Within PET-OMAD-S (machine-learned potential), WSe3 (Pm-3m, #221) (biaxial ε∥ = +0.8%, (001) plane) is found to have an atomic volume of 30 Å3/atom.